First-principles data

Formula & Space group & Method & Remark & Result \\
\hline
SnVSbO6 & P4_2nm, #102 & r2SCAN+U shifted to the HSE06 gap & - & refractive index extrapolated to infinite wavelength 2.02; clamped-ion dielectric permittivity ε(∞) 4.10; real part of the complex refractive index at 589 nm 2.07; long-wavelength Δn 0.111; refractive-index anisotropy at 589 nm 0.120; photon energy at which the direct absorption coefficient reaches 1 μm⁻¹ 2.94 eV \\
MgZn2O3 & Immm, #71 & r2SCAN shifted to the HSE06 gap & - & photon energy at which the direct absorption coefficient reaches 1 μm⁻¹ 4.82 eV; computed excess of the optical onset over the energy gap 1.27 eV; photon energy at which the direct absorption coefficient reaches 10 μm⁻¹ 5.15 eV; coefficient of direct absorption for 589 nm light 0.00 per μm; ideal PCE at 0.5 μm absorber thickness (direct transitions only) 0.0 % \\
YMgScSe4 & Imma & r2SCAN+rVV10 & - & hydrostatic pressure coefficient of the energy gap -24.1 meV/GPa; computed band-gap deformation potential dE_g/d ln V 1.46 eV; computed V(∂Eg^dir/∂V) 1.46 eV; inverse volume compressibility 60.7 GPa \\
Pd3VTe4 & R3m, #160 & r2SCAN+rVV10 & - & N(EF) with SOC 0.44 per eV per atom \\
scandium sulphate (Sc2(SO4)3) & R-3c, #167 & DFT (r2SCAN) & - & electron effective mass mn* (density of states) 15 mₑ; effective density of states in the conduction band at 300 K 1.5e+21 cm⁻³; CB1–CB2 separation 0.00 eV; hole effective mass mh* 3.7 mₑ; hole DOS effective mass 3.5 mₑ; effective density of states at the valence band edge at 300 K 1.6e+20 cm⁻³ \\
NiRu & Pmmn, #59 & DFT (r2SCAN) & - & magnetic moment 0.00 Bohr magnetons per atom \\
HfIr3Al2 & P4/mmm, #123 & DFT (r2SCAN) & - & resistivity–mean free path product along the worst axis 14.6 ×10⁻¹⁶ Ω m² \\
Ti4Ni2O & Fd-3m, #227 & DFT (r2SCAN) & - & average atomic basin volume of titanium from Bader analysis 11.0 Å³; average atomic basin volume of nickel from Bader analysis 17.9 Å³; average atomic basin volume of oxygen from Bader analysis 9.8 Å³ \\
KGdCu2F8 & I422 & r2SCAN+U & - & Gd quadrupolar coupling magnitude 170 MHz; highest-frequency Gd NQR line 85.2 MHz; copper electric field gradient (Vzz) -16.0 ×10²¹ V/m²; EFG asymmetry parameter η at the Cu site 0.05; Cu quadrupolar coupling magnitude 85.2 MHz; highest-frequency Cu NQR line 42.6 MHz \\
Suzuki-type Na6FeCl8 & - & r2SCAN+U & - & volume 23.1 Å3/atom \\
Cs2AgBr2F2 & Cmce, #64 & r2SCAN+rVV10 & - & formation enthalpy -1.85 eV/atom \\
half-Heusler HoAuSn & - & DFT (r2SCAN) & 4f levels left out & hydrostatic pressure coefficient of the energy gap 8.3 meV/GPa; computed band-gap deformation potential dE_g/d ln V -0.77 eV; computed V(∂Eg^dir/∂V) -8.26 eV; inverse volume compressibility 92.7 GPa \\
C5H10N2O & Cc, #9 & r2SCAN+rVV10 shifted to the HSE06 gap & - & refractive index extrapolated to infinite wavelength 1.62; clamped-ion dielectric permittivity ε(∞) 2.61; real part of the complex refractive index at 589 nm 1.64; long-wavelength Δn 0.155; refractive-index anisotropy at 589 nm 0.166; V-number 40 \\
Ba5ZnI4 & I4/m, #87 & r2SCAN+rVV10 & - & average QTAIM charge of Ba 1.17 e; average QTAIM charge of Zn -1.83 e; average QTAIM charge of I -1.00 e \\
Ac2FeRhO6 & P21/c & r2SCAN+U & - & me* at 13° from the (100) plane normal 1.6 mₑ; me* along b 2.0 mₑ; conduction-band effective mass at 13° from the c axis 2.3 mₑ \\
LiAgGeO3 & Pnma, #62 & DFT (r2SCAN) & - & me* 0.41 mₑ \\